{"formula": "Cl9 Cs3 Nb2", "sg": "P63/mmc", "case": "at 300 kelvin", "xc": "r2SCAN+rVV10", "frequency below which heat is carried in 100 nm grains (50%) [cm-1]": 30, "frequency below which heat is carried in 100 nm grains (90%) [cm-1]": 81}